Simulation summary

1. reaction cyclo[CH2CH2CH2CH2CH2CH2CH2CH2]* → cyclo[CH2CH2CH2CH2CH2CH2CH2CH]* + H* on Al/Cu-terminated η2-CuAl(001) (axes b < c < a): harmonic transition-state theory on optB88-vdW//rev-vdW-DF2 (remark: the same calculation in rev-vdW-DF2 missed its lab check on barriers) 200 °C forward rate constant, log10(k/s⁻¹) -2.1, 300 °C forward rate constant, log10(k/s⁻¹) 0.4, 400 °C forward rate constant, log10(k/s⁻¹) 2.2, base-10 logarithm of the per-site reverse rate constant in s⁻¹ at 300 °C and unit coverages -0.6, log10 of the fraction of gas-phase collisions with the surface that lead to reaction at 300 °C -9.9
2. reaction C2H2* → 2 CH* on Si/Ti-terminated C54-TiSi2(131) (axes a < b < c): harmonic transition-state theory on r2SCAN+rVV10//rev-vdW-DF2 (remark: the same calculation in rev-vdW-DF2 missed its lab check on barriers) 200 °C forward rate constant, log10(k/s⁻¹) 2.0, 300 °C forward rate constant, log10(k/s⁻¹) 4.0, 400 °C forward rate constant, log10(k/s⁻¹) 5.4, base-10 logarithm of the per-site reverse rate constant in s⁻¹ at 300 °C and unit coverages 1.1, log10 of the fraction of gas-phase collisions with the surface that lead to reaction at 300 °C 0.0
3. the reaction CH3CH(CH3)OH* → CH3CH(CH3)O* + H* on Ru(0001) precovered with 1.3 dmpd per nm², 1.59 nm² cell, dmpd: 2,4-dimethylpentadienyl: harmonic transition-state theory on rev-vdW-DF2 (remark: this method missed its lab check on clean surfaces' barriers; may be too fast, as any rise to the separated fragments isn't counted) 200 °C forward rate constant, log10(k/s⁻¹) 8.8, 300 °C forward rate constant, log10(k/s⁻¹) 9.5, 400 °C forward rate constant, log10(k/s⁻¹) 10.0
4. the reaction IrF6* → IrF5* + F* on Ir(211) precovered with 7.3 CO per nm², 1.09 nm² cell: harmonic transition-state theory on RPBE//rev-vdW-DF2 (remark: the layer has a lower arrangement that the search missed; the barrier may be too high, as the path starts above the reactants' lowest state; the layer rearranges into a higher form than its reference, and a lower one may exist; may be too fast, as any rise to the separated fragments isn't counted) 200 °C forward rate constant, log10(k/s⁻¹) 2.7, 300 °C forward rate constant, log10(k/s⁻¹) 4.4, 400 °C forward rate constant, log10(k/s⁻¹) 5.6
5. reaction AlH(CH3)2* → AlH(CH3)* + CH3* on Al/Ni-terminated NiAl(110) precovered with 7.5 CH3 per nm², in-plane cell area 0.94 nm²: harmonic transition-state theory on optB88-vdW//rev-vdW-DF2 (remark: the same calculation in rev-vdW-DF2 missed its lab check on clean surfaces' barriers; the layer rearranges into a lower form than its reference; an adsorbed state may be short-lived; the barrier may be far too high, as the path may not begin at the reactant's lowest pose; counts from the reactant's rearranged layer; the top may be too high, as its layer is in a higher form than the reactant's) 200 °C forward rate constant, log10(k/s⁻¹) 5.7, 300 °C forward rate constant, log10(k/s⁻¹) 7.0, 400 °C forward rate constant, log10(k/s⁻¹) 7.8
6. the reaction Al(CH3)3* → Al(CH3)2* + CH3* on Mo(321) precovered with 3.0 (CH3)3CN per nm², 1.67 nm² cell: harmonic transition-state theory on optB88-vdW//rev-vdW-DF2 (remark: the same calculation in rev-vdW-DF2 missed its lab check on clean surfaces' barriers; it may split as it lands; the layer has a lower arrangement that the search missed; the layer rearranges into a higher form than its reference, and a lower one may exist; the search may have missed a lower arrangement of the layer; may be too fast, as any rise to the separated fragments isn't counted) 200 °C forward rate constant, log10(k/s⁻¹) 9.4, 300 °C forward rate constant, log10(k/s⁻¹) 10.0, 400 °C forward rate constant, log10(k/s⁻¹) 10.4
7. reaction Hf(N(CH3)2)(NH2)(Cp)* → Hf(N(CH3)2)(Cp)* + NH2* on Hf/N-terminated HfN(100): harmonic transition-state theory on RPBE//rev-vdW-DF2 200 °C forward rate constant, log10(k/s⁻¹) 3.4, 300 °C forward rate constant, log10(k/s⁻¹) 5.1, 400 °C forward rate constant, log10(k/s⁻¹) 6.4, base-10 logarithm of the per-site reverse rate constant in s⁻¹ at 300 °C and unit coverages 9.2
8. the reaction Ni(CO)* → Ni* + CO* on Si-terminated NiSi2(111) precovered with 10.4 Si per nm², 1.15 nm² cell: harmonic transition-state theory on RPBE//rev-vdW-DF2 (remark: the surface itself rearranges) 200 °C forward rate constant, log10(k/s⁻¹) -2.8, 300 °C forward rate constant, log10(k/s⁻¹) -0.1, 400 °C forward rate constant, log10(k/s⁻¹) 1.7, base-10 logarithm of the per-site reverse rate constant in s⁻¹ at 300 °C and unit coverages 8.2
9. HCl* → Cl* + H* on Si-terminated tetragonal WSi2(112) with 7.2 preadsorbed N atoms per nm², in-plane cell area 1.24 nm²: harmonic transition-state theory on rev-vdW-DF2 (remark: this method missed its lab check on clean surfaces' barriers; the surface itself rearranges; an adsorbed state may be short-lived; the saddle has no imaginary mode on a rigid slab) 200 °C forward rate constant, log10(k/s⁻¹) 11.0, 300 °C forward rate constant, log10(k/s⁻¹) 11.1, 400 °C forward rate constant, log10(k/s⁻¹) 11.1
10. the reaction Al(dmap)Cl2* → AlCl2* + dmap* on Al/Cu-terminated θ-CuAl2(101), dmap: 1-dimethylamino-2-propoxide: harmonic transition-state theory on rev-vdW-DF2 (remark: this method missed its lab check on barriers) 200 °C forward rate constant, log10(k/s⁻¹) -1.0, 300 °C forward rate constant, log10(k/s⁻¹) 1.5, 400 °C forward rate constant, log10(k/s⁻¹) 3.4, base-10 logarithm of the per-site reverse rate constant in s⁻¹ at 300 °C and unit coverages 5.9, log10 of the fraction of gas-phase collisions with the surface that lead to reaction at 300 °C -2.2
11. the reaction CH3OH* → CH3* + OH* on Al-terminated D023-ZrAl3(110): harmonic transition-state theory on optB88-vdW//rev-vdW-DF2 (remark: the same calculation in rev-vdW-DF2 missed its lab check on barriers; a lower path, on which other bonds change too, may exist) 200 °C forward rate constant, log10(k/s⁻¹) 1.3, 300 °C forward rate constant, log10(k/s⁻¹) 3.4, 400 °C forward rate constant, log10(k/s⁻¹) 4.9, base-10 logarithm of the per-site reverse rate constant in s⁻¹ at 300 °C and unit coverages -13.9, log10 of the fraction of gas-phase collisions with the surface that lead to reaction at 300 °C -6.1
12. (CH3)2NNH2* → CH3N(CH2)NH2* + H* on Cp-precovered Rh(111) (1.9 Cp/nm²), in-plane cell area 1.57 nm²: harmonic transition-state theory on rev-vdW-DF2 (remark: this method missed its lab check on clean surfaces' barriers; may be too fast, as any rise to the separated fragments isn't counted) 200 °C forward rate constant, log10(k/s⁻¹) 6.5, 300 °C forward rate constant, log10(k/s⁻¹) 7.5, 400 °C forward rate constant, log10(k/s⁻¹) 8.3
13. reaction Pt(CH3)2(CO)2* → Pt(CH3)2(CO)* + CO* on Si-terminated PtSi(011) (axes b < a < c) precovered with 15.8 Si per nm², in-plane cell area 1.58 nm²: harmonic transition-state theory on rev-vdW-DF2 (remark: this method missed its lab check on clean surfaces' barriers; the surface itself rearranges; the search may have missed a lower arrangement of the layer; may be too fast, as any rise to the separated fragments isn't counted) 200 °C forward rate constant, log10(k/s⁻¹) 8.9, 300 °C forward rate constant, log10(k/s⁻¹) 9.7, 400 °C forward rate constant, log10(k/s⁻¹) 10.4, log10 of the fraction of gas-phase collisions with the surface that lead to reaction at 300 °C 0.0
14. surface reaction RuCl2(CO)3_ad → RuCl(CO)3_ad + Cl_ad on Al-terminated RuAl(100) in the presence of 13.0 coadsorbed H per nm², in-plane cell area 1.07 nm²: harmonic transition-state theory on rev-vdW-DF2 (remark: this method missed its lab check on clean surfaces' barriers; the layer rearranges into a higher form than its reference, and a lower one may exist; it may split as it lands; may be too fast, as any rise to the separated fragments isn't counted) 200 °C forward rate constant, log10(k/s⁻¹) 10.1, 300 °C forward rate constant, log10(k/s⁻¹) 10.5, 400 °C forward rate constant, log10(k/s⁻¹) 10.8
15. elementary step CH3CH(CH3)NCCH3* + * → CH3C(CH3)NCCH3* + H* on Ni2Al3(10-11) with Al termination: harmonic transition-state theory on rev-vdW-DF2 (remark: this method missed its lab check on barriers) 200 °C forward rate constant, log10(k/s⁻¹) 2.2, 300 °C forward rate constant, log10(k/s⁻¹) 4.1, 400 °C forward rate constant, log10(k/s⁻¹) 5.5, base-10 logarithm of the per-site reverse rate constant in s⁻¹ at 300 °C and unit coverages 5.8
16. the reaction Ti(cyclo[CCHCHCHCH])Cl3* → TiCl3* + cyclo[CCHCHCHCH]* on Si/Ti-terminated Ti5Si3(0001): harmonic transition-state theory on r2SCAN+rVV10//rev-vdW-DF2 (remark: the same calculation in rev-vdW-DF2 missed its lab check on barriers; a bond is so stretched that an adsorbate may be little more than its pieces; run without spin, with rev-vdW-DF2's change with spin added; the program warned about an electronic state) 200 °C forward rate constant, log10(k/s⁻¹) 8.5, 300 °C forward rate constant, log10(k/s⁻¹) 9.3, 400 °C forward rate constant, log10(k/s⁻¹) 9.8
17. reaction Al(EtCp)(CH3)2* → Al(CH3)2* + (EtCp)* on Al/Ir-terminated IrAl(110): harmonic transition-state theory on rev-vdW-DF2 (remark: this method missed its lab check on barriers; an adsorbate's ring lies on the surface, and has nearly left its metal) 200 °C forward rate constant, log10(k/s⁻¹) 7.2, 300 °C forward rate constant, log10(k/s⁻¹) 8.3, 400 °C forward rate constant, log10(k/s⁻¹) 9.1
18. Ta(CH3O)4(NH3)(ads) → Ta(CH3O)4(ads) + NH3(ads) on ε-TaN(10-11) (N termination): harmonic transition-state theory on optB88-vdW//rev-vdW-DF2 (remark: the same calculation in rev-vdW-DF2 missed its lab check on barriers) 200 °C forward rate constant, log10(k/s⁻¹) 7.9, 300 °C forward rate constant, log10(k/s⁻¹) 9.1, 400 °C forward rate constant, log10(k/s⁻¹) 9.9, base-10 logarithm of the per-site reverse rate constant in s⁻¹ at 300 °C and unit coverages -1.4
19. Si3H8* → SiH3SiH2* + SiH3* step on a mixed Ni/Si-terminated NiSi(111) slab carrying 1.9 co-adsorbed Cp per nm², in-plane cell area 1.54 nm²: harmonic transition-state theory on optB88-vdW//rev-vdW-DF2 (remark: the same calculation in rev-vdW-DF2 missed its lab check on clean surfaces' barriers) 200 °C forward rate constant, log10(k/s⁻¹) 1.4, 300 °C forward rate constant, log10(k/s⁻¹) 3.0, 400 °C forward rate constant, log10(k/s⁻¹) 4.2, base-10 logarithm of the per-site reverse rate constant in s⁻¹ at 300 °C and unit coverages -10.1, log₁₀ of the reaction probability per gas-surface collision at 300 °C, without blocking by the layer -7.0
20. surface reaction BH2N(C(CH3)(NCH(CH3)2))(CH(CH3)2)(ads) → BHN(C(CH3)(NCH(CH3)2))(CH(CH3)2)(ads) + H(ads) on Co(0001): harmonic transition-state theory on rev-vdW-DF2 (remark: this method missed its lab check on barriers; a lower, chelated state may have been missed) 200 °C forward rate constant, log10(k/s⁻¹) 9.1, 300 °C forward rate constant, log10(k/s⁻¹) 9.7, 400 °C forward rate constant, log10(k/s⁻¹) 10.1
21. elementary step SiH2Br* + * → SiH2* + Br* on Mo5Si3(110) with Si termination: harmonic transition-state theory on RPBE//rev-vdW-DF2 200 °C forward rate constant, log10(k/s⁻¹) 3.4, 300 °C forward rate constant, log10(k/s⁻¹) 5.0, 400 °C forward rate constant, log10(k/s⁻¹) 6.2, base-10 logarithm of the per-site reverse rate constant in s⁻¹ at 300 °C and unit coverages 3.5
22. SiH3Cl* → SiH3* + Cl* step on Si-terminated CoSi2(111) at an acetylacetonate (acac) precoverage of 3.4 nm⁻², 1.49 nm² cell, acac: acetylacetonate: harmonic transition-state theory on rev-vdW-DF2 (remark: this method missed its lab check on clean surfaces' barriers; the layer has a lower arrangement that the search missed; the surface itself rearranges; the layer rearranges into a higher form than its reference, and a lower one may exist; only an estimate, as no saddle converged) 200 °C forward rate constant, log10(k/s⁻¹) 4.2, 300 °C forward rate constant, log10(k/s⁻¹) 5.3, 400 °C forward rate constant, log10(k/s⁻¹) 6.1, log₁₀ of the reaction probability per gas-surface collision at 300 °C, without blocking by the layer -7.9
23. reaction Al(C2H5)2(Cp)* → Al(C2H5)2* + (Cp)* on Al/Sc-terminated Al3Sc(111): harmonic transition-state theory on rev-vdW-DF2 (remark: this method missed its lab check on barriers; an adsorbate's ring lies on the surface, and has nearly left its metal) 200 °C forward rate constant, log10(k/s⁻¹) 11.4, 300 °C forward rate constant, log10(k/s⁻¹) 11.8, 400 °C forward rate constant, log10(k/s⁻¹) 12.0
24. elementary step MoO2Cl2* → MoOCl2* + O* on tetragonal MoSi2(112) (Si termination) with CH3 pre-adsorbed at 6.5 per nm², in-plane cell area 1.24 nm²: harmonic transition-state theory on optB88-vdW//rev-vdW-DF2 (remark: the same calculation in rev-vdW-DF2 missed its lab check on clean surfaces' barriers; the surface itself rearranges; the layer rearranges into a higher form than its reference, and a lower one may exist; it may split as it lands; the layer has a lower arrangement that the search missed; may include a further rebuilding of the surface; may be too fast, as any rise to the separated fragments isn't counted) 200 °C forward rate constant, log10(k/s⁻¹) 7.1, 300 °C forward rate constant, log10(k/s⁻¹) 8.2, 400 °C forward rate constant, log10(k/s⁻¹) 8.9
25. reaction MoCl* → Mo* + Cl* on Si-terminated Mo3Si(110) precovered with 5.9 Si per nm², in-plane cell area 1.35 nm²: harmonic transition-state theory on r2SCAN+rVV10//rev-vdW-DF2 (remark: the same calculation in rev-vdW-DF2 missed its lab check on clean surfaces' barriers; the surface itself rearranges) 200 °C forward rate constant, log10(k/s⁻¹) 6.9, 300 °C forward rate constant, log10(k/s⁻¹) 7.9, 400 °C forward rate constant, log10(k/s⁻¹) 8.7
26. reaction CH3C(C)C(C)CH3* → 2 CH3CC* on Ru/Si-terminated CsCl-type RuSi(110) precovered with 14.4 Si per nm², in-plane cell area 0.97 nm²: harmonic transition-state theory on rev-vdW-DF2 (remark: this method missed its lab check on clean surfaces' barriers; the surface itself rearranges; the layer rearranges into a higher form than its reference, and a lower one may exist; the barrier may be too low, as DFT didn't follow the whole path) 200 °C forward rate constant, log10(k/s⁻¹) -19.1, 300 °C forward rate constant, log10(k/s⁻¹) -12.8, 400 °C forward rate constant, log10(k/s⁻¹) -8.4
27. the reaction Co(iPr-amd)2* → Co(iPr-amd)* + iPr-amd* on Co/Si-terminated CoSi(100) precovered with 5.1 Cl per nm², 1.56 nm² cell, iPr-amd: N,N'-diisopropylacetamidinate: harmonic transition-state theory on r2SCAN+rVV10//rev-vdW-DF2 (remark: the same calculation in rev-vdW-DF2 missed its lab check on clean surfaces' barriers; the energy of spin polarization is rev-vdW-DF2's; includes a transfer of charge that depends on the cell, and is probably overstated; the surface itself rearranges; the layer rearranges into a higher form than its reference, and a lower one may exist; a lower path may have been missed; no saddle was found on the path; the slab's lower magnetic state isn't used; may be too fast, as any rise to the separated fragments isn't counted; may be off by tenths of an eV, from the treatment of spin; may be bound too weakly, as this method favours another spin) 200 °C forward rate constant, log10(k/s⁻¹) -9.5, 300 °C forward rate constant, log10(k/s⁻¹) -6.5, 400 °C forward rate constant, log10(k/s⁻¹) -4.4
28. CH2CHCH–H bond-breaking step CH2CHCH2* → CH2CHCH* + H* on Ni-terminated δ-Ni2Si(100) (b < a < c) with 11.5 Si nm⁻² preadsorbed, in-plane cell area 1.05 nm²: harmonic transition-state theory on rev-vdW-DF2 (remark: this method missed its lab check on clean surfaces' barriers; the surface itself rearranges; the barrier may be too high, as the path starts above the reactants' lowest state) 200 °C forward rate constant, log10(k/s⁻¹) -0.3, 300 °C forward rate constant, log10(k/s⁻¹) 2.1, 400 °C forward rate constant, log10(k/s⁻¹) 3.9
29. the reaction H2O* + I* → HI* + OH* on Pt(111): harmonic transition-state theory on r2SCAN+rVV10//rev-vdW-DF2 (remark: the same calculation in rev-vdW-DF2 missed its lab check on barriers; probably too high; no saddle, and the path may rise further) log10 of the forward reaction rate per site in s⁻¹ at unit coverages and 200 °C -11.0, log10 of the forward reaction rate per site in s⁻¹ at unit coverages and 300 °C -6.8, log10 of the forward reaction rate per site in s⁻¹ at unit coverages and 400 °C -3.9
30. surface reaction SiF2I2* → SiF2I* + I* over ZrSi2(021), Si-terminated, axes c < a < b: harmonic transition-state theory on optB88-vdW//rev-vdW-DF2 (remark: the same calculation in rev-vdW-DF2 missed its lab check on barriers; the saddle has no imaginary mode on a rigid slab; the saddle is mainly another motion than the bond's breaking) 200 °C forward rate constant, log10(k/s⁻¹) 11.9, 300 °C forward rate constant, log10(k/s⁻¹) 12.0, 400 °C forward rate constant, log10(k/s⁻¹) 12.0, base-10 logarithm of the per-site reverse rate constant in s⁻¹ at 300 °C and unit coverages -2.5, log10 of the fraction of gas-phase collisions with the surface that lead to reaction at 300 °C -0.1
31. SiH2I2* → SiH2I* + I* over Si-terminated TaSi2(10-12) in the presence of 7.9 CH3 per nm², in-plane cell area 1.53 nm²: harmonic transition-state theory on rev-vdW-DF2 (remark: this method missed its lab check on clean surfaces' barriers; the surface itself rearranges; an adsorbed state may be short-lived; it may split as it lands; the layer has a lower arrangement that the search missed; a lower path, on which other bonds change too, may exist; the barrier may be too low, as DFT didn't follow the whole path) 200 °C forward rate constant, log10(k/s⁻¹) -8.9, 300 °C forward rate constant, log10(k/s⁻¹) -5.2, 400 °C forward rate constant, log10(k/s⁻¹) -2.6
32. the reaction Al(CH3)Cl* → AlCl* + CH3* on Al/Rh-terminated RhAl(110) precovered with 5.9 Al(CH3) per nm², 1.01 nm² cell: harmonic transition-state theory on RPBE//rev-vdW-DF2 (remark: the layer rearranges into a higher form than its reference, and a lower one may exist; a lower path, on which other bonds change too, may exist; only an estimate, as no saddle converged) 200 °C forward rate constant, log10(k/s⁻¹) -24.4, 300 °C forward rate constant, log10(k/s⁻¹) -17.9, 400 °C forward rate constant, log10(k/s⁻¹) -13.3, base-10 logarithm of the per-site reverse rate constant in s⁻¹ at 300 °C and unit coverages -6.8